DFT results

TiGeSe (P4/nmm) (+0.5% uniaxial strain along [100]) was studied in CHGNet 0.3.0 (machine-learned potential), where its strain-induced change in total energy equals 0.100 meV atom⁻¹ and its uniaxial stress (tension positive) equals 0.409 GPa.

An atomically thin sheet of ordered SnSe0.5Te0.5 (+2% in-plane biaxial strain) was studied in LAK (remark: doubtful: it relaxed to a cell whose proportions differ from the given one's by over 8%), where its ionization energy equals 4.90 eV.